With r²SCAN, we obtain for a Ga atom (with a share of the trapped electrons; neighbours O at 1.88, 1.89 and 1.98 Å; nearest metal Ga at 2.60 Å; 1.68 Å from the defect) at an O vacancy (charge 0; the missing O was bonded to 1 In and 2 Ga; nearest metals Ga at 1.5 Å, Ga at 1.7 Å, In at 2.7 Å, Ga at 3.3 Å and Zn at 3.6 Å) in amorphous InGaZnO_x (In/Ga/Zn molar ratio 3/2/1) (remark: such values missed their lab check; a learned potential made the glass) a ⁷¹Ga NMR quadrupolar coupling parameter C_Q of 22.7 MHz and an electric-field-gradient (EFG) asymmetry η of 0.19.
Calculations on an O atom (bonded to 2 In and 2 Ga; 3.05 Å from the defect) at an O vacancy with one H 2.9 Å away (charge -1; as H on metal; the missing O was bonded to 2 In and 2 Ga; the metals nearest to the vacant site are Zn at 0.9 Å, In at 2.2 Å, In at 2.4 Å, Ga at 2.6 Å and Zn at 3.4 Å) in amorphous In-Ga-Zn oxide (In:Ga:Zn = 2:3:1) with r²SCAN (remark: such values missed their lab check; a learned potential made the glass; metals trap two of the electrons, and in HSE06 such forms are almost never as stable as charge +1) yield a ¹⁷O C_Q of 3.09 MHz and an electric-field-gradient (EFG) asymmetry η of 0.40.
Calculations on an O atom (bonded to 2 Ga and 1 Zn; 3.44 Å from the defect) at interstitial H (charge -1; as a hydroxyl; nearest metals Zn at 2.2 Å, Zn at 2.5 Å, Ga at 2.7 Å, Ga at 2.8 Å and Ga at 3.0 Å) in a-GaZnO (Ga:Zn = 1:1) with r²SCAN (remark: such values missed their lab check; a learned potential made the glass; metals trap two of the electrons; the sign means little, as η is near 1) yield a ¹⁷O C_Q of -4.23 MHz and an electric-field-gradient (EFG) asymmetry η of 0.96.
With r2SCAN+rVV10, we obtain for the reaction Ta-N + HBr → Ta-Br + H-N of one molecule with one Ta-N bond in amorphous Ta3N5 (at one 2.04 Å bond picked as typical, with the attacked Ta bonded to 5 N, and the leaving N to 4 Ta at angles of 97°, 98° and 140° to the bond) (remark: a learned potential made the glass; other bonds change too; the molecule splits at another bond first; the attacked bond doesn't fully break) a ZPE correction to the reaction energy (from the gas-phase molecule and pristine glass) of 0.15 eV.
Calculations on an ordered monolayer of the sulfonic acid C6H6O3S (R-SO3H → RSO3* + H*, R = phenyl, H* on a surface anion) on bare rutile GeO2(110) with optB88-vdW on rev-vdW-DF2 geometries (remark: this kind of calculation missed its lab check; sensitive to the slab's thickness; at one density or more, not every molecule is bonded to the surface; at one density or more, protons moved, so the layer isn't quite the equation's product) yield a packing density with the lowest energy per molecule among 2.8, 3.74 and 4.2 of 2.80 molecules/nm².
Calculations on N on O's site next to Sn on Hf's site in monoclinic HfO2 (P21/c) (charge 0, spin 1/2, on the O site with 3 Hf at a mean 2.08 Å, about C1 symmetry, nucleus: O with 3 Hf at 2.03 to 2.14 Å, 2.87 Å from the atom with the most spin) with HSE (remark: this charge is never the stable one) yield a PAW-sphere p spin population of the atom of 0.021 electrons.
Calculations on an O atom (bonded to 1 In, 1 Ga and 2 Zn; 2.39 Å from the defect) at an O vacancy with one H 3.1 Å away (charge -1; as H on metal; the missing O was bonded to 1 In, 1 Ga and 2 Zn; the metals nearest to the vacant site are In at 1.7 Å, In at 2.1 Å, Zn at 2.2 Å, Ga at 2.7 Å and Zn at 3.2 Å) in amorphous InGaZnO_x (In/Ga/Zn molar ratio 1/1/2) with r²SCAN (remark: not checked against measurements; a learned potential made the glass; metals trap two of the electrons, and in HSE06 such forms are almost never as stable as charge +1; includes a lasting rearrangement of the glass; without the cell's charged background, about 0.2 eV higher per unit of positive charge; with the core hole its sign may differ) yield a ΔEB(O 1s, initial state) with respect to the pristine-film O average of -0.23 eV and an initial-state ΔBE(O 1s) vs. the same atom without the defect of 0.34 eV.
Calculations on a V_N+H defect near the interface of a pseudomorphic Al0.25Ga0.75N film on GaN(0001) (1.0 Å into the Al0.25Ga0.75N from interface 1, the Ga face, (0001), of GaN against Al0.25Ga0.75N) with r²SCAN (remark: one site in one model; shallow levels aren't counted; the passivant doesn't stay bonded at the defect) yield an equilibrium charge state with EF = E_VBM of GaN of 2 e and a q(EF = E_CBM), GaN of 0.00 e.
With DFT-LDA, we obtain for perovskite PbTiO3 ((110) film at +2% biaxial strain, space group P1, pseudocubic axes a ≤ b, single domain at 0 K and fixed strain) (remark: the same calculation in r2SCAN+rVV10 missed its lab check; the cell is polar, so this may be a frozen ferroelectric's response; one mode may be slightly unstable; r2SCAN+rVV10 missed a lab check of how strain shifts anatase's soft mode) a field-induced polarization perpendicular to the film at 1 MV/cm, for the softer field polarity of 13.11 μC/cm² and an energy-storage density W at 1 MV/cm normal to the film in the softer sense of 6.57 J/cm³.
Calculations on a Ge vacancy near the interface of SiO2 on Si0.75Ge0.25(110) strained to Si (6.5 Å into the Si0.75Ge0.25 from interface 2, at a site bonded to 1 Ge + 3 Si) with HSE (remark: one site in one model; this method missed its lab check) yield an isotropic Si-29 hyperfine coupling constant of the atom with the largest spin density, charge state -1 of -417.8 MHz.
With r²SCAN, we obtain for an O atom (bonded to 4 Zn at 1.99 to 2.03 Å) in a-InZnO (In:Zn = 1:5) (undefected host, quenched structure no. 3) (remark: such values missed their lab check; a learned potential made the glass) a ¹⁷O C_Q of 2.40 MHz and an electric-field-gradient (EFG) asymmetry η of 0.73.
With r²SCAN, we obtain for the B–Mn complex (BGa–MnGa) in wurtzite gallium nitride (#186) (charge 0, C1 symmetry, local vibrational mode: the 7th highest of 9, in a phonon gap) (remark: its lab check passed, but had no case like this) a harmonic frequency ω of 463 cm-1 and a harmonic vibrational frequency with the defect's ¹¹B replaced by ¹⁰B of 465 cm-1.